Calculated properties

## ZnMn4O5 (P63mc)
r²SCAN+U results
V/N: 13.0 Å³ per atom

## Sr3MgGeP4 (P-42m)
r²SCAN results
V/N: 31.3 Å³ per atom

## CoCrZrO5 (P-1)
r²SCAN+U results
V/N: 10.4 Å³ per atom

## ZnWN2 (P3m1)
r²SCAN results
V/N: 10.2 Å³ per atom